First-principles data

hexagonal InGaO3 (P63/mmc) by DFT (r2SCAN) => modulus of elasticity in shear 83 GPa, elastic modulus (E) 219 GPa
ordered CsW₁.₅Mo₁.₅Se₁.₅S₁.₅ (P6̄) by r2SCAN+rVV10 => modulus of elasticity in shear 20 GPa, elastic modulus (E) 52 GPa
Nb₆InSb (Pm3̄) by DFT (r2SCAN) => modulus of elasticity in shear 46 GPa, elastic modulus (E) 128 GPa
Ruddlesden-Popper SrLa2Al2O7 (I4/mmm) by DFT (r2SCAN) => modulus of elasticity in shear 97 GPa, elastic modulus (E) 247 GPa [experiment: shear modulus 100 GPa]
rock-salt cadmium telluride (Fm3̄m) by r2SCAN+rVV10 => modulus of elasticity in shear 23 GPa, elastic modulus (E) 61 GPa [experiment: CdTe (F-43m): shear modulus 14.2 GPa, Young's modulus 38.4 GPa]
magnesium hydride (P3̄m1) by r2SCAN+rVV10 => modulus of elasticity in shear 15 GPa, elastic modulus (E) 38 GPa
SnSi₁₀N₁₄ (P2₁/m) by DFT (r2SCAN) => modulus of elasticity in shear 83 GPa, elastic modulus (E) 208 GPa
Sm2Mo3O12 (Pba2) by r2SCAN+U => modulus of elasticity in shear 28 GPa, elastic modulus (E) 69 GPa
Hg2Te (P-3m1) by DFT (r2SCAN) => modulus of elasticity in shear 6 GPa, elastic modulus (E) 17 GPa
CsRbMgCd₂Te₄ (Ima2) by r2SCAN+rVV10 => modulus of elasticity in shear 10 GPa, elastic modulus (E) 25 GPa
Sr₃MgO (Pm3̄m) by r2SCAN+rVV10 => modulus of elasticity in shear 19 GPa, elastic modulus (E) 49 GPa
Au4Be3 (P4/mmm) by DFT (r2SCAN) => modulus of elasticity in shear 39 GPa, elastic modulus (E) 108 GPa
Ba3V2O8 (R-3m) by r2SCAN+U => modulus of elasticity in shear 35 GPa, elastic modulus (E) 92 GPa
Sc4Zr2Si6O19N2 (C2/m) by DFT (r2SCAN) => modulus of elasticity in shear 80 GPa, elastic modulus (E) 208 GPa
Ga₂AlO₄ (C2/m) by DFT (r2SCAN) => modulus of elasticity in shear 59 GPa, elastic modulus (E) 149 GPa
Sc4SiTe3 (P2/c) by DFT (r2SCAN) => modulus of elasticity in shear 41 GPa, elastic modulus (E) 101 GPa